DFT results

[PBE] GeSi6C7 (I-4m2), -1% biaxial strain in the (100) plane: E_strain = 3.759 meV/atom, avg. in-plane stress (+ = tension) = -5.457 GPa
[SevenNet-0 (machine-learned potential)] LuSc3Ga2Al2O12 (R3), uniaxial strain ε = +2.4% along [0001]: E_strain = 3.534 meV/atom, tension-positive uniaxial stress = 4.466 GPa
[r2SCAN+D3(BJ)] ordered WSe1.5S0.5 (Cm), under biaxial strain of +2.4% in the (001) plane: E_strain = 17.14 meV/atom, avg. in-plane stress (+ = tension) = 5.608 GPa
[HSE06+D3(BJ)] AgAu2N (P4/mmm), -0.5% biaxial strain in the (001) plane (remark: doubtful: it includes the strain energy of another functional's geometry): E_strain = 0.656 meV/atom
[PBE] Fe2Co2N (P4/mmm), under biaxial strain of -2.4% in the (001) plane (remark: doubtful): E_strain = 16.71 meV/atom
[SevenNet-0 (machine-learned potential)] rocksalt scandium mononitride, +4.5% equibiaxial strain in (001), other strain components zero: E_strain = 56.69 meV/atom, avg. in-plane stress (+ = tension) = 16.57 GPa
[PET-MAD-S 1.6 (machine-learned potential)] In2GaAlAs4 (Pmm2), under biaxial strain of -0.8% in the (100) plane: E_strain = 1.263 meV/atom, avg. in-plane stress (+ = tension) = -0.989 GPa
[rev-vdW-DF2] PtSeTe (P3m1), -3.6% equibiaxial strain in (10-10), other strain components zero (remark: doubtful): E_strain = 32.46 meV/atom
[MACE-MPA-0+D3(BJ) (machine-learned potential)] Ba2ZrTiO6 (P4mm), -3.6% biaxial strain in the (001) plane: E_strain = 30.54 meV/atom, avg. in-plane stress (+ = tension) = -7.970 GPa
[EAM (force field)] TiW (Cmmm), uniaxial strain ε = -1.5% along [010]: E_strain = 2.937 meV/atom, tension-positive uniaxial stress = -3.732 GPa
[CHGNet 0.3.0+D3(BJ) (machine-learned potential)] antiperovskite Ca3SnO, under uniaxial strain of +2.25% in the [001] direction, other dimensions fixed: E_strain = 2.962 meV/atom, tension-positive uniaxial stress = 2.072 GPa
[PBE] Pb3STe2 (I4/mmm), -1.2% uniaxial strain along [001]: E_strain = 1.669 meV/atom, tension-positive uniaxial stress = -1.377 GPa
[MACE-MPA-0+D3(BJ) (machine-learned potential)] 4H-ZnS (P63mc), +1.6% biaxial strain in the (0001) plane: E_strain = 4.819 meV/atom, avg. in-plane stress (+ = tension) = 2.411 GPa
[rigid-ion Morse (force field)] MgZn2O3 (Cmc21), +3% shear strain between [010] and [100]: E_strain = 1.107 meV/atom, shearing stress (τ) = 1.006 GPa
[MACE-MPA-0 (machine-learned potential)] GeSiO4 (P63), -0.5% biaxial strain in the (0001) plane: E_strain = 0.197 meV/atom, avg. in-plane stress (+ = tension) = -0.373 GPa
[PET-OMat-S (machine-learned potential)] LiPbTiH6 (F-43m), +2% biaxial strain in the (001) plane, other dimensions held: E_strain = 2.488 meV/atom, avg. in-plane stress (+ = tension) = 1.633 GPa
[LDA] enargite Cu3AsS4, under biaxial strain of +1.6% in the (001) plane: E_strain = 4.728 meV/atom, avg. in-plane stress (+ = tension) = 2.773 GPa
[rigid-ion Morse (force field)] anatase-type zirconium dioxide, under biaxial strain of -1% in the (001) plane: E_strain = 4.357 meV/atom, avg. in-plane stress (+ = tension) = -4.929 GPa
[PET-MAD-S 1.6+D3(BJ) (machine-learned potential)] CdTeMoO6 (P-42_1m), under biaxial strain of +2% in the (001) plane: E_strain = 6.130 meV/atom, avg. in-plane stress (+ = tension) = 3.442 GPa
[PBEsol] Li2PdH4 (I4/mmm), +3% equibiaxial strain in (001), other strain components zero: E_strain = 4.052 meV/atom, avg. in-plane stress (+ = tension) = 2.573 GPa
[PET-OMat-S (machine-learned potential)] HfTa5C6 (P-3m1), -2.4% uniaxial strain along [0001]: E_strain = 7.886 meV/atom, tension-positive uniaxial stress = -9.367 GPa
[MACE-MPA-0 (machine-learned potential)] Ba2SrTi3O9 (P4/mmm), uniaxial strain ε = -0.5% along [001]: E_strain = 0.234 meV/atom, tension-positive uniaxial stress = -1.185 GPa
[PET-OMAD-S (machine-learned potential)] ordered Mg0.5Cd0.5Te (P4/mmm), under uniaxial strain of -1.5% in the [001] direction, other dimensions fixed: E_strain = 2.161 meV/atom, tension-positive uniaxial stress = -1.811 GPa
[rev-vdW-DF2] perovskite-type rubidium niobate (Amm2), uniaxial strain ε = +2.4% along [001]: E_strain = 2.506 meV/atom, tension-positive uniaxial stress = 2.308 GPa
[SevenNet-l3i5 (machine-learned potential)] HfMoSi (Pnma), +4.5% equibiaxial strain in (001), other strain components zero: E_strain = 64.12 meV/atom, avg. in-plane stress (+ = tension) = 12.26 GPa
[SCAN] RuAl2 (I4/mmm), uniaxial strain ε = +1% along [100]: E_strain = 1.145 meV/atom, tension-positive uniaxial stress = 2.693 GPa
[PET-OMAD-S (machine-learned potential)] potassium metaantimonate (Pnma), under biaxial strain of +1.2% in the (100) plane (remark: doubtful): E_strain = 3.490 meV/atom, avg. in-plane stress (+ = tension) = 3.597 GPa
[PBE] TiGeSi (F222), +1.5% uniaxial strain along [001] (remark: doubtful): E_strain = 3.470 meV/atom
[PET-OMat-S (machine-learned potential)] manganese monoxide (R-3m), under biaxial strain of -0.5% in the (0001) plane (remark: doubtful): E_strain = 0.441 meV/atom, avg. in-plane stress (+ = tension) = -1.260 GPa
[SevenNet-0 (machine-learned potential)] ordered Hf0.5Zr0.5O2 (P-4m2), under uniaxial strain of +3% in the [110] direction, other dimensions fixed: E_strain = 13.57 meV/atom, tension-positive uniaxial stress = 12.52 GPa
[PBEsol] indium(I) iodide (Cmcm), uniaxial strain ε = -1.6% along [010]: E_strain = 1.005 meV/atom, tension-positive uniaxial stress = -0.585 GPa
[PET-OMat-S+D3(BJ) (machine-learned potential)] ordered CdSe0.75Te0.25 (P3m1), uniaxial strain ε = -1.5% along [0001]: E_strain = 1.069 meV/atom, tension-positive uniaxial stress = -0.771 GPa